Calculated properties

crystal  space group  case  functional  E(ε) − E(0) [meV per atom]  σ (uniaxial, tension positive) [GPa]
AgHg2InS4  I-42m, #121  uniaxial [001] strain of +3%  SOGGA  1.682  0.775